Relaxed structures from a DFT study of As on Al's site at the As core of the perfect 60° dislocation in AlAs (F-43m)

They can include metastable forms and reference structures, such as a clean host or a free molecule. Learned potentials proposed many of the starting structures, and made any amorphous part.

The defect in the dipole's cell (Al287As289, charge +2), relaxed in r2SCAN:
576
Lattice="18.933 -19.7561 -0.9002 22.6942 19.7561 0.4501 0 0 16.0645" pbc="T T T"
As 24.823 -0.435 -0.271
As 23.023 -3.707 -0.018
Al 18.357 -2.866 -0.033
Al 25.335 -2.868 -0.015
As 20.887 -6.993 0.146
Al 23.198 -6.171 0.118
As 16.108 -3.754 0.065
As 30.357 -3.429 0.146
As 20.659 -16.871 0.212
Al 23.026 -16.03 0.209
As 23.2 -13.564 0.231
Al 25.559 -12.77 0.242
As 25.62 -10.28 0.213
Al 20.944 -9.457 0.212
Al 27.963 -9.443 0.247
As 27.973 -6.923 0.176
Al 16.292 -6.205 0.215
Al 30.312 -5.997 0.236
Al 16.133 -16.058 0.271
As 16.289 -13.6 0.329
Al 18.593 -12.753 0.265
As 18.637 -10.292 0.264
As 11.144 -0.723 0.333
Al 14.077 -9.528 0.387
As 14.034 -7.09 0.392
As 11.637 -3.107 0.387
Al 32.899 -2.768 0.447
As 11.782 -10.314 0.513
Al 9.491 -6.452 0.609
As 40.475 -0.436 0.613
Al 35.969 0.429 0.646
As 7.152 -7.039 0.728
As 9.427 -4.014 0.72
As 33.576 -0.369 0.708
As 36.521 2.85 0.786
Al 5.15 -2.831 0.886
Al 34.487 7.024 0.903
Al 32.185 3.94 0.953
As 32.167 6.342 1.007
As 5.715 -0.413 1.081
Al 8.113 0.366 1.1
Al 1.211 0.452 1.056
As 8.839 2.76 1.135
As 29.922 3.117 1.071
Al 29.851 10.285 1.108
As 11.326 6.013 1.233
Al 27.583 7.086 1.177
As 13.673 9.452 1.24
As 27.549 9.515 1.201
Al 11.351 3.481 1.272
As 25.33 6.192 1.297
Al 13.664 6.934 1.3
As 20.683 9.448 1.328
Al 16.021 10.274 1.308
Al 22.989 10.291 1.298
As 16.09 12.761 1.31
As 23.048 12.751 1.33
Al 25.351 13.61 1.287
As 16.253 2.846 1.433
Al 25.461 3.744 1.357
As 18.411 6.154 1.367
Al 20.723 6.986 1.356
Al 18.45 13.566 1.35
As 18.657 16.032 1.411
As 25.534 16.067 1.371
Al 21.031 16.885 1.416
As 14.427 -0.506 1.548
As 23.218 2.86 1.457
Al 18.568 3.692 1.455
Al 16.689 0.408 1.631
As 21.36 -0.438 1.713
As 28.266 -0.369 1.723
Al 23.627 0.424 1.698
As 19.517 -3.713 2.002
As 26.621 -3.656 2.036
Al 14.974 -2.873 2.031
Al 21.804 -2.875 1.962
Al 30.253 0.919 2.004
As 24.403 -6.977 2.142
Al 19.716 -6.17 2.146
Al 28.967 -2.766 2.087
Al 19.545 -16.034 2.229
Al 22.05 -12.74 2.241
As 22.107 -10.272 2.223
Al 24.438 -9.455 2.213
As 17.431 -7.015 2.227
Al 26.732 -6.137 2.163
As 17.217 -16.903 2.267
As 19.723 -13.574 2.266
As 29.124 -10.325 2.273
Al 17.498 -9.471 2.277
As 31.483 -6.892 2.271
Al 15.192 -12.755 2.353
As 15.21 -10.312 2.386
Al 12.86 -6.338 2.394
Al 33.866 -6.141 2.413
As 12.78 -3.857 2.415
Al 10.63 -9.563 2.544
As 34.035 -3.659 2.462
Al 36.471 -2.87 2.524
As 10.6 -7.147 2.615
As 37.027 -0.445 2.643
Al 39.399 0.421 2.63
Al 6.053 -6.217 2.767
As 6.157 -3.777 2.849
Al 8.452 -3.05 2.846
Al 32.655 0.689 2.757
Al 35.517 3.774 2.813
As 33.223 3.06 2.934
As 35.591 6.204 2.893
Al 31.028 7.101 3.035
As 9.023 -0.691 3.103
As 2.292 -0.405 3.058
Al 4.66 0.459 3.1
As 5.234 2.881 3.115
Al 7.663 3.638 3.147
Al 28.774 3.906 3.106
As 30.994 9.514 3.097
As 7.783 6.125 3.156
As 28.736 6.317 3.167
Al 10.156 6.908 3.226
Al 12.51 10.333 3.23
Al 26.412 10.317 3.225
As 12.67 2.747 3.302
As 14.887 6.137 3.328
Al 24.175 7.011 3.31
As 17.196 9.449 3.323
As 24.129 9.463 3.298
Al 19.526 10.272 3.337
As 26.447 12.759 3.277
Al 21.924 13.582 3.348
As 26.607 2.905 3.367
Al 15.002 3.658 3.405
As 21.892 6.161 3.368
Al 17.221 6.974 3.365
As 19.596 12.739 3.355
As 22.133 16.041 3.415
Al 24.465 16.92 3.395
Al 13.162 0.3 3.472
As 19.769 2.86 3.485
Al 22.052 3.706 3.453
As 17.885 -0.436 3.685
As 24.822 -0.435 3.745
Al 20.162 0.417 3.684
Al 27.049 0.492 3.686
As 23.021 -3.707 3.998
Al 18.323 -2.868 3.978
Al 25.334 -2.867 4.002
Al 23.196 -6.171 4.135
As 16.062 -3.746 4.08
As 20.661 -16.872 4.229
Al 23.029 -16.032 4.228
As 23.201 -13.565 4.248
As 25.62 -10.279 4.23
Al 20.943 -9.456 4.229
As 20.884 -6.991 4.163
As 27.974 -6.922 4.193
Al 16.275 -6.195 4.229
As 30.357 -3.429 4.163
Al 16.133 -16.057 4.288
As 16.29 -13.6 4.348
Al 18.593 -12.751 4.282
Al 25.56 -12.77 4.259
As 18.636 -10.29 4.282
Al 27.964 -9.442 4.264
Al 30.312 -5.996 4.253
Al 14.066 -9.495 4.398
As 14.009 -7.05 4.406
As 11.127 -0.599 4.366
As 11.781 -10.309 4.532
Al 11.583 -2.967 4.471
Al 32.9 -2.767 4.463
Al 9.45 -6.387 4.65
As 40.477 -0.436 4.629
As 33.58 -0.369 4.724
Al 35.971 0.429 4.662
As 7.137 -7.063 4.75
As 9.445 -3.998 4.78
As 36.522 2.851 4.802
Al 5.174 -2.837 4.899
Al 34.487 7.03 4.919
Al 32.185 3.942 4.969
As 32.168 6.345 5.022
As 5.743 -0.423 5.099
Al 8.166 0.361 5.111
Al 1.214 0.45 5.073
As 29.922 3.117 5.087
Al 29.839 10.276 5.127
As 8.851 2.766 5.152
As 11.331 6.017 5.25
Al 27.578 7.08 5.193
As 27.54 9.504 5.218
Al 11.356 3.479 5.277
As 25.326 6.187 5.313
Al 13.665 6.941 5.316
As 13.675 9.457 5.257
As 20.685 9.45 5.344
Al 16.023 10.278 5.324
Al 22.991 10.292 5.314
As 16.091 12.764 5.326
As 23.051 12.752 5.344
Al 25.354 13.611 5.303
As 16.254 2.854 5.447
Al 25.459 3.741 5.373
As 18.414 6.158 5.383
Al 20.725 6.988 5.373
Al 18.451 13.568 5.366
As 18.658 16.033 5.427
As 25.55 16.066 5.379
Al 21.033 16.885 5.433
As 23.216 2.858 5.473
Al 18.568 3.695 5.472
As 14.423 -0.51 5.559
As 21.357 -0.438 5.73
As 28.266 -0.369 5.739
Al 16.672 0.41 5.651
Al 23.624 0.422 5.714
As 19.503 -3.711 6.01
Al 21.793 -2.876 5.973
Al 30.254 0.919 6.02
As 26.62 -3.656 6.052
Al 14.924 -2.895 6.082
Al 28.966 -2.766 6.103
Al 19.546 -16.035 6.245
As 22.107 -10.272 6.239
Al 24.438 -9.456 6.23
As 17.42 -7.009 6.24
As 24.403 -6.977 6.158
Al 19.706 -6.167 6.16
Al 26.732 -6.138 6.18
As 17.217 -16.904 6.284
As 19.724 -13.574 6.283
Al 22.051 -12.74 6.257
As 29.125 -10.323 6.289
Al 17.491 -9.463 6.292
As 31.484 -6.89 6.288
Al 15.188 -12.743 6.365
As 15.202 -10.297 6.394
Al 12.856 -6.272 6.435
Al 33.867 -6.139 6.429
As 12.75 -3.849 6.41
As 34.036 -3.658 6.479
Al 36.473 -2.87 6.541
Al 10.626 -9.546 6.559
As 10.602 -7.138 6.622
Al 39.401 0.421 6.647
As 37.029 -0.445 6.66
Al 6.044 -6.217 6.782
Al 8.434 -3.091 6.83
Al 32.656 0.69 6.771
Al 35.517 3.777 6.828
As 6.131 -3.781 6.886
As 33.224 3.061 6.95
As 35.59 6.206 6.908
As 9.015 -0.724 7.123
As 2.297 -0.408 7.073
Al 4.67 0.448 7.108
As 5.239 2.874 7.13
Al 28.773 3.904 7.123
Al 31.027 7.101 7.052
As 30.994 9.512 7.113
Al 7.667 3.638 7.157
As 7.785 6.125 7.173
As 28.736 6.314 7.183
Al 10.158 6.909 7.239
Al 12.51 10.335 7.247
Al 26.408 10.314 7.242
As 12.665 2.744 7.312
As 14.886 6.136 7.343
Al 24.174 7.009 7.326
As 17.196 9.449 7.339
As 24.125 9.461 7.315
As 26.439 12.754 7.296
As 26.606 2.904 7.383
Al 14.995 3.655 7.417
As 21.891 6.161 7.384
Al 17.219 6.973 7.38
Al 19.527 10.272 7.353
As 19.597 12.739 7.371
Al 21.925 13.581 7.362
As 22.139 16.041 7.428
Al 24.475 16.918 7.405
Al 13.131 0.29 7.46
As 19.769 2.862 7.501
Al 22.051 3.705 7.469
As 17.885 -0.435 7.699
Al 20.159 0.419 7.701
Al 27.048 0.491 7.702
As 24.821 -0.435 7.761
As 23.015 -3.706 8.011
Al 18.334 -2.866 8.003
Al 25.329 -2.868 8.016
Al 23.192 -6.17 8.149
As 16.089 -3.742 8.104
As 20.662 -16.874 8.244
Al 23.031 -16.036 8.24
As 25.621 -10.281 8.247
Al 20.94 -9.454 8.243
As 20.88 -6.989 8.176
As 27.974 -6.923 8.21
Al 16.268 -6.188 8.249
As 30.357 -3.429 8.179
Al 16.132 -16.053 8.302
As 23.202 -13.568 8.264
Al 25.561 -12.773 8.275
Al 18.591 -12.749 8.296
As 18.633 -10.288 8.295
Al 27.964 -9.444 8.282
Al 30.312 -5.996 8.269
As 16.287 -13.594 8.359
Al 14.066 -9.492 8.418
As 14.008 -7.058 8.423
Al 11.621 -3.002 8.447
As 11.122 -0.628 8.386
As 11.78 -10.309 8.544
Al 32.9 -2.767 8.479
As 40.481 -0.438 8.645
Al 9.451 -6.383 8.652
As 33.578 -0.368 8.74
Al 35.97 0.43 8.677
As 7.136 -7.064 8.763
As 9.457 -3.998 8.781
As 36.521 2.851 8.817
Al 5.155 -2.839 8.918
Al 34.486 7.032 8.934
Al 32.185 3.941 8.985
As 32.167 6.343 9.039
As 5.742 -0.427 9.118
Al 1.219 0.447 9.088
Al 8.169 0.355 9.11
As 29.922 3.116 9.102
Al 29.838 10.277 9.14
As 8.85 2.762 9.167
Al 27.577 7.078 9.209
As 27.538 9.502 9.233
Al 11.352 3.476 9.284
As 11.33 6.015 9.265
As 25.325 6.186 9.329
Al 13.664 6.939 9.33
As 13.675 9.456 9.273
Al 16.023 10.277 9.34
Al 22.988 10.29 9.331
As 16.092 12.763 9.343
Al 25.348 13.609 9.319
Al 25.458 3.74 9.389
As 18.412 6.155 9.399
Al 20.722 6.986 9.389
As 20.682 9.448 9.361
As 23.046 12.749 9.362
Al 18.453 13.567 9.383
As 18.662 16.032 9.443
As 25.535 16.063 9.403
Al 21.039 16.883 9.448
As 16.25 2.849 9.461
As 23.215 2.857 9.49
Al 18.563 3.692 9.487
As 14.416 -0.519 9.561
As 21.358 -0.439 9.745
Al 16.664 0.404 9.661
Al 23.624 0.421 9.731
As 28.266 -0.369 9.754
As 19.512 -3.712 10.034
Al 21.798 -2.876 9.994
Al 30.254 0.918 10.035
As 26.62 -3.657 10.066
Al 14.922 -2.9 10.089
Al 28.966 -2.767 10.118
Al 24.437 -9.455 10.244
As 24.402 -6.977 10.172
Al 19.709 -6.168 10.177
Al 26.731 -6.138 10.194
As 17.217 -16.903 10.296
Al 19.546 -16.035 10.258
As 19.723 -13.574 10.296
Al 22.05 -12.74 10.27
As 22.106 -10.272 10.253
As 29.124 -10.329 10.307
Al 17.493 -9.464 10.308
As 17.424 -7.011 10.255
As 31.484 -6.893 10.305
Al 15.189 -12.747 10.382
As 15.204 -10.302 10.41
Al 12.855 -6.274 10.444
Al 33.867 -6.141 10.445
As 12.747 -3.851 10.446
As 34.036 -3.659 10.494
Al 10.626 -9.55 10.57
As 10.602 -7.142 10.63
Al 36.473 -2.871 10.555
As 37.028 -0.445 10.675
Al 39.399 0.421 10.659
Al 6.042 -6.219 10.789
Al 8.433 -3.101 10.812
Al 32.656 0.689 10.788
Al 35.516 3.775 10.844
As 6.129 -3.783 10.902
As 35.591 6.205 10.921
As 33.223 3.06 10.966
As 9.009 -0.731 11.132
As 2.298 -0.409 11.093
Al 4.672 0.447 11.121
As 5.236 2.873 11.147
Al 28.774 3.904 11.139
Al 31.027 7.099 11.067
As 30.993 9.51 11.126
Al 7.664 3.631 11.169
As 7.785 6.119 11.191
As 28.736 6.313 11.199
As 12.661 2.741 11.326
Al 10.158 6.901 11.256
Al 24.172 7.008 11.342
As 24.124 9.459 11.331
Al 12.509 10.331 11.264
Al 26.407 10.312 11.256
As 26.438 12.752 11.311
Al 13.121 0.288 11.448
As 26.606 2.903 11.399
Al 14.994 3.651 11.43
As 14.884 6.132 11.359
As 21.888 6.159 11.401
Al 17.217 6.97 11.396
As 17.194 9.446 11.356
Al 19.525 10.27 11.37
As 19.595 12.737 11.388
Al 21.924 13.58 11.381
As 22.136 16.039 11.45
Al 24.471 16.917 11.428
As 19.765 2.858 11.518
Al 22.048 3.703 11.486
As 17.883 -0.441 11.711
Al 20.158 0.415 11.716
Al 27.049 0.491 11.719
As 24.823 -0.436 11.777
As 23.024 -3.707 12.028
Al 18.334 -2.87 12.022
Al 25.335 -2.868 12.033
As 16.081 -3.75 12.121
As 20.885 -6.992 12.191
As 27.973 -6.923 12.224
Al 23.196 -6.171 12.166
As 30.357 -3.429 12.194
As 20.659 -16.872 12.259
Al 16.133 -16.057 12.317
Al 23.027 -16.031 12.253
As 23.2 -13.565 12.278
Al 18.592 -12.752 12.311
Al 25.559 -12.771 12.288
As 18.635 -10.291 12.309
As 25.619 -10.28 12.261
Al 20.943 -9.456 12.259
Al 27.963 -9.444 12.296
Al 16.281 -6.195 12.267
Al 30.311 -5.997 12.285
As 16.289 -13.6 12.374
Al 14.069 -9.504 12.434
As 14.016 -7.063 12.43
Al 11.584 -2.973 12.422
As 11.11 -0.604 12.405
Al 32.9 -2.767 12.495
As 11.782 -10.315 12.555
Al 9.449 -6.395 12.65
As 40.475 -0.437 12.66
Al 35.971 0.429 12.693
As 7.135 -7.067 12.774
As 9.449 -4.005 12.78
As 33.579 -0.369 12.756
As 36.521 2.85 12.833
Al 5.164 -2.84 12.933
Al 34.487 7.025 12.949
Al 32.185 3.941 13.002
As 5.742 -0.427 13.141
Al 8.172 0.343 13.117
Al 1.211 0.45 13.101
As 29.922 3.116 13.12
As 32.167 6.343 13.055
As 8.842 2.751 13.186
Al 27.577 7.077 13.224
As 27.538 9.502 13.248
Al 29.838 10.272 13.152
Al 11.343 3.454 13.3
As 11.329 5.998 13.285
As 25.325 6.186 13.345
Al 13.66 6.93 13.347
As 13.672 9.449 13.29
Al 22.988 10.289 13.347
Al 25.351 13.608 13.335
Al 25.458 3.74 13.405
As 18.409 6.15 13.416
Al 20.72 6.983 13.406
As 20.681 9.446 13.377
Al 16.02 10.273 13.357
As 23.048 12.749 13.38
As 16.09 12.76 13.359
Al 18.45 13.566 13.399
As 25.542 16.063 13.424
As 16.243 2.84 13.479
As 23.216 2.857 13.505
Al 18.56 3.687 13.504
As 18.657 16.031 13.46
Al 21.031 16.884 13.464
As 14.417 -0.53 13.565
Al 16.674 0.398 13.676
Al 23.626 0.422 13.746
As 21.36 -0.439 13.76
As 28.267 -0.369 13.771
As 19.523 -3.715 14.046
Al 21.807 -2.876 14.008
As 26.621 -3.657 14.084
Al 14.967 -2.882 14.123
Al 28.967 -2.767 14.135
Al 30.254 0.918 14.053
As 24.403 -6.977 14.189
Al 19.717 -6.171 14.194
Al 26.732 -6.138 14.211
As 17.216 -16.903 14.314
Al 19.545 -16.034 14.275
As 19.723 -13.574 14.313
Al 22.05 -12.74 14.287
As 22.107 -10.272 14.27
As 29.123 -10.328 14.321
Al 17.498 -9.472 14.324
Al 24.438 -9.455 14.26
As 17.432 -7.017 14.27
As 31.483 -6.893 14.32
Al 15.192 -12.755 14.396
As 15.21 -10.312 14.425
As 12.76 -3.919 14.392
Al 12.865 -6.372 14.473
Al 33.866 -6.141 14.461
As 34.034 -3.659 14.511
Al 10.627 -9.577 14.584
As 10.596 -7.165 14.629
Al 36.47 -2.87 14.572
As 37.026 -0.445 14.692
Al 39.398 0.421 14.677
Al 6.048 -6.224 14.8
Al 8.427 -3.092 14.783
Al 32.656 0.689 14.803
As 6.135 -3.785 14.931
Al 35.517 3.774 14.86
As 35.591 6.204 14.939
As 33.224 3.06 14.982
As 2.287 -0.406 15.106
Al 4.652 0.461 15.128
Al 31.026 7.096 15.084
As 30.99 9.508 15.142
As 9.002 -0.736 15.18
As 5.231 2.881 15.161
Al 7.66 3.637 15.185
Al 28.773 3.904 15.155
As 7.782 6.123 15.204
As 28.734 6.314 15.215
Al 10.155 6.903 15.268
As 24.127 9.461 15.347
Al 12.509 10.331 15.278
Al 26.41 10.313 15.272
As 26.443 12.754 15.329
As 12.635 2.694 15.362
As 26.606 2.904 15.415
As 14.874 6.112 15.376
As 21.891 6.16 15.416
Al 17.211 6.96 15.412
Al 24.174 7.01 15.358
As 17.19 9.438 15.372
Al 19.522 10.266 15.386
As 19.593 12.734 15.404
Al 21.921 13.579 15.396
Al 24.464 16.919 15.441
Al 13.207 0.262 15.5
As 19.769 2.86 15.533
Al 14.986 3.627 15.455
Al 22.052 3.705 15.501
As 22.131 16.04 15.463
As 17.889 -0.439 15.728
Al 20.165 0.417 15.731
Al 27.049 0.491 15.735
